Simulation summary

Calculations on the splitting of SiF<sub>3</sub>-OSiH<sub>3</sub> (SiO<sub>2</sub> model cluster) at the Si–O bond by H<sub>2</sub>O<sub>2</sub> (its O–O bond remaining unbroken) under aqueous conditions (microsolvated by 3 extra waters, 1 mol/L etchant, associative route) with ωB97M-V/SMD//B3LYP-D4 (remark: this method missed its lab check) yield an electronic energy change from the isolated reactants to intermediate 3 (adduct) of -26.0 kJ mol⁻¹, an electronic energy of the fourth transition structure (breaking of the Si–O bond) measured from the reactants at infinite separation of -2.8 kJ mol⁻¹ and an electronic energy of the post-reaction complex with respect to the separated reactants of -16.5 kJ mol⁻¹.